First-principles data

MnO2 (space group Pbcn) was studied in DFT (r2SCAN), where its magnetization M equals 0.00 μB per atom.
Within DFT (r2SCAN), Pd3CuZn2 (space group P4/mmm) is found to have a magnetization M of 0.00 μB per atom.
Within r²SCAN+rVV10, MgNi6O7 (space group R-3) is found to have a magnetization M of 0.00 μB per atom.
delafossite AgInO2 (space group R-3m) was studied in hybrid DFT (HSE06), where its magnetization M equals 0.00 μB per atom.